Calculations on hexagonal CeNi3B2 [P6/mmm] with PET-OMat-S (machine-learned potential) yield a bulk modulus B_0 of 169 GPa.
Calculations on Cs2PbCl4 [C2/m] with PET-OMat-S (machine-learned potential) yield a bulk modulus B_0 of 11 GPa.
With optB86b-vdW, we obtain for CS2 [P42/mnm] a bulk modulus B_0 of 6 GPa.
With MACE-MPA-0 (machine-learned potential), we obtain for Pd2PtNi9 [P4/mmm] a bulk modulus B_0 of 200 GPa.
With MACE-MPA-0 (machine-learned potential), we obtain for tetragonal V2NbGe2 [P4/mbm] a bulk modulus B_0 of 185 GPa.
With GGA-PBEsol, we obtain for monoclinic ordered Cd0.25Zn0.75O [Cm] a bulk modulus B_0 of 130 GPa.
Calculations on trigonal Hf3SnS7Se [P3m1] with r2SCAN+D3(BJ) yield a bulk modulus B_0 of 38 GPa.
With HSE, we obtain for tetragonal Ca2CuGa3Al4 [P-4m2] a bulk modulus B_0 of 65 GPa.
Calculations on MgCa [Pm-3m] with GGA-PBEsol yield a bulk modulus B_0 of 26 GPa.
With PET-OMat-S (machine-learned potential), we obtain for tetragonal MnBeZn2S4 [I-42m] a bulk modulus B_0 of 71 GPa.
Calculations on orthorhombic ordered VPdGe0.5Si0.5 [Pmc21] (using the Ta2Pd2GeSi cell parameters) with r²SCAN yield a bulk modulus B_0 of 101 GPa.
Calculations on Co3RuAl2 [Cm] with PET-OMat-S (machine-learned potential) yield a bulk modulus B_0 of 165 GPa.
Calculations on orthorhombic LaSm5IrSe2 [Amm2] with MACE-MPA-0 (machine-learned potential) yield a bulk modulus B_0 of 61 GPa.
Calculations on rhombohedral KHCl2 [R-3m] (using the KHBr2 cell parameters) with HSE yield a bulk modulus B_0 of 4 GPa.
With MACE-MPA-0 (machine-learned potential), we obtain for orthorhombic ordered Ba0.25Ca0.75S [Cmmm] a bulk modulus B_0 of 51 GPa.
With SevenNet-0 (machine-learned potential), we obtain for rhombohedral ordered Zn0.75Hg0.25S0.5Se0.5 [R3m] a bulk modulus B_0 of 56 GPa.